Simulation summary

| crystal | space group | method | result |
|---|---|---|---|
| NiPtS2 | P42/m, no. 84 | DFT (PBE) | total magnetic moment per atom 0.00 Bohr magnetons per atom |
| B2CoNb | Pnma, no. 62 | DFT (r2SCAN) | calculated density 7.59 g/cc; crystal binding energy relative to isolated atoms 6.49 eV/atom; DOS(E_F) 0.36 per eV per atom |